Computed values

formula; space group; system; lab value; functional; remark; calculated maximum bandgap in the neighbourhood of the Fermi energy [eV]; calculated energy gap between occupied and unoccupied states [eV]
Ag2Cr2S6Si; C2/m, monoclinic; substitutional I impurity at the S site (3-fold site), 1 in 18; -; WC; not the ground state; 0.279; 0.000
KBr3; R-3m; Se substituting for Br (2-fold site), 1 in 24; -; DFT (LDA); -; 0.684; 0.000
GaIn5S3Se3; P3m1, trigonal; substitutional Te impurity at the Se site (site 3 of 3), 8.33% Te; -; r²SCAN+rVV10; -; 0.994; 0.994
K2PdSe2; C2/m, monoclinic; -; -; hybrid DFT (HSE06); -; 1.649; 1.649
NV; I41md, tetragonal; -; NV (NaCl type, Fm-3m): band gap 0 eV (a metal, no gap); HISS; -; 0.561; 0.561
CdS7Zn6; R3m, rhombohedral; substitutional Hg impurity at the Zn site (site 2 of 6), 1 in 18; -; hybrid DFT (HSE06); -; 2.634; 2.634
ordered Hg0.5Zn0.5S0.75Se0.25; Pm, monoclinic; neutral S vacancy defect (site 3 of 3), 32-atom cell; -; GW (G0W0 from r²SCAN); -; 2.061; 2.061
ordered W0.75Mo0.25Se2; P-6m2, hexagonal; substitutional S impurity at the Se site (site 4 of 4), 1 in 24; -; GFN1-xTB (tight binding); -; 1.177; 1.177